Computed values

Sc4BS3 (space group Cmmm) | r2SCAN | volume 17.2 Å³/atom
Cu2WO5 (space group C2/m) | r2SCAN | bulk modulus 65 GPa
YMg12 (space group I4/mmm) | r2SCAN | density 2.06 g/cm³ | energy above competing phases 7 meV/atom | cohesive energy 1.92 eV/atom | states at Fermi level 0.38 per eV per atom
RaY2NiO5 (space group Immm) | r2SCAN | largest atomic moment 1.54 μB | magnetisation 0.00 T | lead of parallel spins over the best other order -83 meV per magnetic atom
CoNi4H (space group R-3m) | r2SCAN (remark: the magnetic order is undecided) | largest atomic moment 2.02 μB | magnetisation 0.00 T | size of the spin polarisation at Fermi level 0.00 % | lead of parallel spins over the best other order -4 meV per magnetic atom
B19 AuCd (space group Pmma) | the bands' velocities (r2SCAN, with PBEsol's spin-orbit correction) | plasma energy in r2SCAN, with any correction for spin-orbit coupling 8.63 eV
(112)-oriented HfWSi surface (space group Pnma) | r2SCAN+rVV10 | surface energy 2.85 J/m2
cubic SrTiO3 (space group Pm-3m) | HSE06 | net magnetic moment 0.00 μB/atom
(100)-oriented Nb6RhPd surface (space group Pm-3) | r2SCAN | surface energy 2.54 J/m2
CuSnSbTe3 (space group R3m), treated as non-magnetic | r2SCAN+rVV10 | volume 29.3 Å³/atom
monoclinic Li2TiO3 | HSE06, of the electrons alone, at long wavelengths | birefringence 0.270 | refractive index 2.014
NaIn (space group Fd-3m) | Meep, on r2SCAN | contrast of the mask's dense lines 96.4 % | mask's difference in best focus between two pitches 21.8 nm
ZnTiNb2O8 (space group P2) | HSE06 | calculated band gap 4.14 eV
SnGe2O6 (space group P42/mnm), (201) surface | r2SCAN | surface energy 1.07 J/m2
(100)-oriented MgTiIn2 surface (space group P4/mmm) | PBEsol | surface energy 1.08 J/m2
Zr4NiZn (space group P4/mmm) | r2SCAN | density 6.98 g/cm³ | energy above competing phases 31 meV/atom | cohesive energy 5.04 eV/atom | states at Fermi level 0.64 per eV per atom
kesterite-type Cu2ZnGeS4 | HSE06 | calculated band gap 1.91 eV; vs observed: optical gap = 1.85 eV (kesterite, powder, 298 K, direct-transition Tauc plot, synthesized with 5% sulfur excess, diffuse reflectance)
Cr2AlB2 MAB phase | r2SCAN | shear modulus 183 GPa | Young's modulus 423 GPa
Ti5CN4 (space group R-3m) | PBEsol | phonon-limited resistivity at 300 K 16.0 μΩ cm
Gd2HfO5 (space group Cmcm), temperature: 300 | Boltzmann equation in PET-OMat, on a structure that the potential relaxed and DFT didn't (remark: without scattering by spins) | lattice thermal conductivity along b at 300 K by the Boltzmann equation in a learned potential 5.49 W/(m K) | lattice thermal conductivity along c at 300 K by the Boltzmann equation in a learned potential 8.66 W/(m K)
Sc2CuGa8 (space group P4/mmm) | r2SCAN | shear modulus 36 GPa | Young's modulus 96 GPa
CdGeO3 ilmenite | PBEsol, with HSE06's band energies | weighted hole mobility, the mobility times the density-of-states mass to the power 3/2 150 cm²/(V s) | hole mobility in the basal plane, where the crystal is tetragonal, trigonal or hexagonal 3 cm²/(V s)
Fe2V4O13 (space group P2_1/c) | r2SCAN+U | bulk modulus 43 GPa
(21-30)-oriented Rb2IrN2 surface (space group P-3m1) | r2SCAN | surface energy 0.23 J/m2